Crystal, Symmetry, Theory, Result
Al8Pd2NiCoFe4, No. 156, "PBEsol+DMFT at 600 K with a fixed double counting, paramagnetic", "E_g (DMFT, paramagnetic) 0.0 eV; largest equal-time local moment along one axis in DMFT 2.62 μ_B; maximum persistent local moment μ_loc (one Cartesian component, paramagnetic DMFT) 2.31 μ_B"
FeCo, P4/mmm, OFR2, formation energy 0.05 eV/atom
MgCu3Si4O12, No. 51, r2SCAN+U, mean atomic volume 11.4 A^3/atom
Zn2Gd2O5, No. 122, r2SCAN, calculated smallest direct gap 2.32 eV
SrI2-type CaCl2(001), -, r2SCAN, γ_surf 0.31 J/m²
Ni3Pt4, R3, r2SCAN, ρ_calc 16.70 g/cc; energy above the convex hull of competing phases 47 meV/atom; cohesion energy 5.32 eV/atom; total DOS at the Fermi energy 0.97 per eV per atom
Ti2HfO5, No. 36, r2SCAN+U, magnetization M 0.00 μB per atom
InCd2AgS4, No. 31, r2SCAN+rVV10, magnetization M 0.00 μB per atom
Sn4Fe3V3, No. 1, r2SCAN, maximum atomic magnetic moment μ_max 2.77 μ_B; saturation magnetic polarisation J_s 0.13 T; absolute DOS spin polarization at E_F 1 %
Fe2CuTlSe2S2, No. 12, HSE06, calculated smallest direct gap 1.67 eV; calculated band gap including spin-orbit coupling 1.50 eV
Cr3Ir4MoO20, P1, r2SCAN, formation energy -1.32 eV/atom
TiCrN2, No. 166, PBEsol, K_0 296 GPa